Computed values

hexagonal B2 Ca1 Co3 (space group P6/mmm, #191), neutral interstitial carbon (C_i), 36-atom host supercell / DFT (LDA) / density of electronic states g(E) within roughly 0.4 eV on either side of the Fermi level: 0.516 states/eV per atom
cubic Au1 Sb1 Sn1 (space group F-43m, #216) / HSE12s / density of electronic states g(E) within roughly 0.4 eV on either side of the Fermi level: 0.303 states/eV per atom